{"formula": "isolated Ga atom on substrate-free 1T-SnS2 single layer with a cross-layer S vacancy pair on nearest-neighbour top and bottom sites", "case": "in its adsorbed configuration", "xc": "r2SCAN+rVV10", "remark": "the spin state depends on the k-mesh", "Hirshfeld spin moment of Ga [μ_B]": 0.06, "total magnetic moment [μ_B]": 1}
{"formula": "gas-phase dissociative ionization e⁻ + Mo(NtBu)(OH) → Mo(OH)⁺ + NtBu + 2 e⁻", "xc": "PBE0-D3(BJ)//ωB97X-D3(BJ)", "remark": "not checked against measurements", "thermochemical reaction threshold ΔE(0 K) [eV]": 12.28}
{"formula": "m-hafnium oxide", "case": "N_O-Si_Hf associate, energetically preferred configuration in each charge state", "xc": "HSE06 hybrid DFT", "remark": "the supercell may bias an open shell's anisotropy; its two charges lie on unlike sites or axes; not checked against measurements", "CTL (+2/-1) referenced to the valence band edge, cell volume changed hydrostatically by +1.5% [eV]": 2.190, "(+2/-1) charge transition level above the VBM at -2% biaxial strain in the (001) plane [eV]": 2.197, "Fermi level above EV at which the stable charge state changes between +2 and -1, at -1% strain under uniaxial stress along [100] [eV]": 2.205}
{"formula": "CH3CH2CH2 adsorbed on Al/Ni-terminated NiAl(110)", "xc": "rev-vdW-DF2", "remark": "this method missed its lab check", "ΔE_form (ref. CH4(g) and H2(g)) [eV]": 2.06}
{"formula": "SiBrCl on (131)-oriented C54 TiSi2 with a mixed Si/Ti terminating layer (crystal axes chosen so that a < b < c)", "xc": "rev-vdW-DF2", "remark": "this method missed its lab check; some starts fell apart, so it may be short-lived", "formation energy (gas-phase reference states: HCl, SiH4, HBr, H2) [eV]": -3.77}
{"formula": "amorphous oxide with a metal composition of In:Ga:Zn = 1:4:1", "case": "In atom (neighbours O at 2.06, 2.11, 2.14, 2.19, 2.23 and 2.49 Å; nearest metal Ga at 3.07 Å; 3.96 Å from the defect) at an O vacancy (charge +1; the missing O was bonded to 2 Ga; nearest metals Ga at 1.9 Å, Ga at 2.4 Å, Zn at 2.7 Å, Ga at 2.9 Å and Zn at 3.0 Å)", "xc": "r2SCAN meta-GGA", "remark": "not checked against measurements; a learned potential made the glass; this method's Ga and In couplings were 30 to 70% too small in two measured radicals; the isotropic part lacks core polarization; this form is never the stable one in HSE06", "¹¹⁵In isotropic hyperfine coupling constant [MHz]": 96.6, "weakest principal hyperfine coupling to the indium-115 nucleus [MHz]": 95.3, "intermediate-magnitude principal value of the ¹¹⁵In hyperfine tensor [MHz]": 95.6, "principal ¹¹⁵In hyperfine coupling constant of greatest magnitude [MHz]": 98.9}
{"formula": "adatom of hydrogen on the (110)-oriented tungsten surface", "case": "weakest-bound H at 15.8 atoms/nm² (9/cell), most stable site, others still adsorbed", "xc": "rev-vdW-DF2", "largest atomic displacement in the host lattice caused by all the cell's hydrogen atoms together [Å]": 0.12, "lattice distortion energy of the host per cell, induced by all H atoms together [eV]": 0.31}
{"formula": "OH adsorbed on fluorinated rutile SnO2(110), with 4.7 terminal F and 4.7 bridging F per nm²", "case": "coverage 0.78 per nm², intact", "xc": "r2SCAN+rVV10", "remark": "not checked against measurements; depends on the slab's thickness", "binding energy to the surface (negative if bound) [eV]": -0.63}
{"formula": "amorphous SiO2 with 4.1 OH per nm²", "case": "N atom (in a molecule with no bond to the surface; bonded to 2 C; accepting an H bond from O) of intact adsorbed 1,2,4-triazole, coverage 0.69 per nm²", "xc": "r2SCAN+rVV10", "remark": "one small patch, and a learned potential made the glass; the surface is metastable, as it has a lower form", "minimum N–C bond length [Å]": 1.33, "longest N-C bond distance [Å]": 1.36, "H···acceptor distance of the hydrogen bond accepted from O [Å]": 1.81, "height z (z = 0 at the top heavy atom of the adsorbate-free surface) [Å]": -0.3}
{"formula": "H/Si(110) (1 H on each first-layer Si)", "case": "reaction Si-H* + MoO2Cl2 → Si-(MoO2Cl2·H)*, slab cell with a surface area of 1.25 nm²", "xc": "r2SCAN+rVV10", "dTS(H–Mo) of the bond formed in the reaction [Å]": 1.87, "dTS(O–Si) of the bond formed in the reaction [Å]": 2.25, "dTS(Si–H) of the bond cleaved in the reaction [Å]": 1.64, "lower bound on the magnitude of the imaginary vibrational frequency at the transition state [cm^-1]": 189}
{"formula": "niobium", "sg": "Im-3m", "case": "diffusion of interstitial copper", "xc": "r2SCAN meta-GGA", "remark": "not checked against measurements", "E_sol of Cu at the highest saddle point (μ_Cu = E_bulk) [eV]": 2.76}
{"formula": "the gas-phase dissociative ionization e⁻ + SiCl2(PH3) → SiCl2⁺ + PH3 + 2 e⁻", "xc": "B2GP-PLYP-D3(BJ)//ωB97X-D3(BJ)", "remark": "not checked against measurements", "thermochemical reaction threshold ΔE(0 K) [eV]": 9.87}
{"formula": "clean TiN(100) surface", "case": "hydridodimethylaluminium adsorbed, slab cell with a surface area of 1.16 nm²", "xc": "rev-vdW-DF2//r2SCAN+rVV10", "remark": "not checked against measurements", "adsorption energy of the intact molecule, negative when bound [eV]": -2.23}
{"formula": "an isolated pair of neutral Xe and Ba atoms", "case": "lowest electronic state found, relative to the separate atoms", "xc": "scalar-relativistic Hartree-Fock", "remark": "not checked against measurements", "interatomic potential at 1.4 Å [eV]": 101.0, "interatomic potential at 1.5 Å [eV]": 75.16, "interatomic potential at 1.6 Å [eV]": 56.44, "interatomic potential at 1.8 Å [eV]": 31.67, "interatomic potential at 2 Å [eV]": 17.70, "interatomic potential at 2.2 Å [eV]": 10.02}
{"formula": "(0001)-oriented β-Si3N4 with surface concentrations of 6.0 × 10¹⁴ NH2/cm² and 6.0 × 10¹⁴ NH/cm²", "case": "F atom (no bond to the surface; accepting 3 H bonds from N) of reacted ClF3 (split into ClF2 (with no bond to the surface) and F (on N)), θ = 0.67 nm⁻²", "xc": "r2SCAN on r2SCAN+rVV10 geometries", "remark": "other products may be lower", "ground-state partial charge on F from Bader analysis [e]": -0.67, "Bader atomic charge q(F) in the core-hole final state, hole charge counted [e]": 0.00, "Bader electrons gained by the adsorbate upon core-hole creation (overestimates the charge transfer)": 0.11}
{"formula": "clean RuAl(110) surface", "case": "S atom (in C4H4S; bonded to C, and to 2 Ru and Al of the surface) of reacted thiophene (rearranged), θ = 1.00 nm⁻²", "xc": "r2SCAN ΔSCF on r2SCAN+rVV10 geometries", "remark": "not checked against measurements; other products may be lower", "core-level S 2p3/2 binding-energy shift (relative to S bonded to 2 C in gaseous thiophene, after adding the adsorbate-free surface's work function) [eV]": -2.66, "initial-state part of the S 2p3/2 shift (relative to S bonded to 2 C in gaseous thiophene, after adding the adsorbate-free surface's work function) [eV]": 0.93, "final-state (screening) part of the S 2p3/2 shift (relative to S bonded to 2 C in gaseous thiophene, after adding the adsorbate-free surface's work function) [eV]": -3.59}
{"formula": "the gas-phase dissociative electron attachment e⁻ + GeHI → GeH + I⁻", "xc": "B2GP-PLYP-D3(BJ)//ωB97X-D3(BJ)", "remark": "not checked against measurements", "thermochemical reaction threshold ΔE(0 K) [eV]": -0.08}
{"formula": "hafnium silicate", "sg": "I4_1/amd", "case": "F_O-V_Hf associate, Cs-symmetric defect, net charge -3", "xc": "PBEsol at r2SCAN's lattice", "F–Si bond length at the defect [Å]": 1.627}
{"formula": "clean β-Ga2O3(010)", "case": "reaction Ga* + 3 Hhfac(g) → Ga vacancy holding 3 H + Ga(hfac)3(g) at a top Ga atom (originally bonded to 3 O), A = 1.37 nm² per surface cell", "xc": "r2SCAN+rVV10", "remark": "this method missed its lab check on which materials etch; the surface is metastable, as it has a lower form", "overall reaction energy, normalised to the number of atoms removed [eV]": -4.37}
{"formula": "gaseous BH(OH)", "case": "name: hydrido(hydroxo)boron", "xc": "ωB97M-V//ωB97X-D3(BJ)", "remark": "not checked against measurements", "first vertical ionization energy [eV]": 8.28, "adiabatic ionisation energy [eV]": 6.82, "adiabatic EA [eV]": 0.13, "E(neutral) − E(anion) at the anion's equilibrium geometry [eV]": 0.41}
{"formula": "wurtzite gallium nitride", "sg": "P6_3mc", "case": "Ag_Ga defect, overall spin moment 3 μB when the defect charge is +1, 2 μB when it is 0", "xc": "HISS", "remark": "such values missed their lab check", "emission bandwidth at 0 K for electron capture by a center of charge +1 [eV]": 0.36, "emission linewidth at 0 K for hole capture by the 0 charge state [eV]": 0.35}
{"formula": "EtCOOH adsorbed on hydroxylated anatase TiO2(001), with 4.7 terminal OH per nm²", "case": "non-dissociative adsorption, θ = 0.78 nm⁻²", "xc": "HSE06-D3//r2SCAN+rVV10", "remark": "not checked against measurements; the real surface's reconstruction is left out", "binding energy to the surface (negative if bound) [eV]": -0.82}
{"formula": "copper interstitial in amorphous ZrSiO4", "case": "+2 charge state, Fermi level at the middle of the gap, averaged over supercells using the most stable site in each", "xc": "PBEsol on r2SCAN geometries", "remark": "not checked against measurements; a learned potential made the glass", "solution energy with bulk copper as the reference state [eV]": 1.34, "solution energy relative to an isolated Cu atom [eV]": -2.73}
{"formula": "clean (0001)-oriented α-Al2O3 surface", "case": "surface Al atom (bonded to 3 O, and to O of the adsorbate; 0.3 Å above the adsorbate-free surface's top heavy atom) beside intact adsorbed acetylacetone (enol), θ = 0.73 nm⁻²", "xc": "HSE06 ΔSCF on r2SCAN+rVV10 geometries", "remark": "its calibration, in a metal, may not carry over; at best metastable, as a reacted form is lower", "aluminum 2p3/2 ionisation energy referred to the adsorbate-free surface's vacuum level after calibration against a single measured line [eV]": 78.58}
{"formula": "4H-SiC", "sg": "P63mc", "case": "interstitial Co, 4H polytype, charge 0, spin 1/2, about Cs symmetry, nucleus: Si with 4 C at 1.86 to 1.98 Å and 1 Co at 2.24 Å, 2.24 Å from the atom with the most spin", "xc": "DD-PBE0 on HSE06 geometries", "remark": "this charge is never the stable one; the isotropic part lacks core polarization", "²⁹Si a_iso [MHz]": 10.9, "b(²⁹Si) (A∥ = a + 2b) [MHz]": -0.13}
{"formula": "cobalt disilicide", "sg": "Fm-3m", "case": "free-standing (100) slab, 3.1 nm thick,, 23-atomic-layer slab, Si termination on both surfaces, 300 K, current ∥ [001]", "xc": "RPBE on rescaled r2SCAN geometries", "remark": "not checked against measurements", "ballistic conductance per unit width at E − EF = -0.2 eV [G₀/nm]": 34.7, "ballistic conductance per unit width at E − EF = -0.1 eV [G₀/nm]": 32.3, "ballistic conductance per unit width at E − EF = +0.1 eV [G₀/nm]": 29.0, "ballistic conductance per unit width at E − EF = +0.2 eV [G₀/nm]": 25.8}
{"formula": "polar dissociation of an isolated B(OH)3 molecule to B(OH)2⁺ and OH⁻ by electron impact", "xc": "PBE0-D3(BJ)//ωB97X-D3(BJ)", "remark": "not checked against measurements", "thermochemical reaction threshold ΔE(0 K) [eV]": 11.39}
{"formula": "elementary step CHC* + O* → C2* + OH* on Ru(10-15)", "xc": "rev-vdW-DF2", "remark": "not checked against measurements", "energy change of the surface reaction, each species adsorbed on its own [eV]": 0.38}
{"formula": "lone chromium (Cr) atom on free-standing pristine graphene, lattice stretched 4% in both in-plane directions", "xc": "r2SCAN+rVV10", "remark": "this method missed its lab check", "E_sheet + E_free atom − E_sheet+atom at the most stable site [eV]": 0.60, "energy at the penetration transition state, referenced to the free atom [eV]": 5.55, "lowest-energy-site energy with respect to bulk chromium [eV]": 3.14, "ΔETS for passing through the sheet (ref. bulk Cr) [eV]": 9.29}
{"formula": "aqueous-phase complex formation equilibrium [Al(H2O)6]³⁺ + CH3O3S⁻ ⇄ [Al(CH3O3S)(H2O)5]²⁺ + H2O", "case": "ligand, in any protonation state: methanesulfonate", "xc": "ωB97M-V/SMD//B3LYP-D4 with 12 explicit outer waters plus a DLPNO-CCSD(T) correction found without them", "remark": "the same calculation in ωB97M-V/SMD missed its lab check; the method's mean absolute error on like measurements is 2.3 log units", "log₁₀ K_bind (25 °C)": 1.1}
{"formula": "one Pd-for-Si substitution 2.5 Å deep in tetragonal MoSi2(112) with Si termination", "xc": "BEEF-vdW on rescaled rev-vdW-DF2 geometries", "remark": "the same calculation in rev-vdW-DF2 missed its lab check on pure metals", "substitution energy of Pd for Si relative to bulk Pd and bulk Si [eV]": 1.87, "segregation energy ΔE_seg referenced to a like site 4.4 Å beneath the surface (negative values favour this site) [eV]": -0.48}
{"formula": "polar orthorhombic (Pca21) ZrO2 with Sc on 6.25% of the cation sites and Nb on 6.25% of the cation sites", "case": "stress-free, one quasi-random Zr28Sc2Nb2O64 cell", "xc": "DFT-LDA", "remark": "not checked against measurements", "polycrystalline bulk modulus in the Hill approximation [GPa]": 220, "Hill average of the shear modulus, μH [GPa]": 109}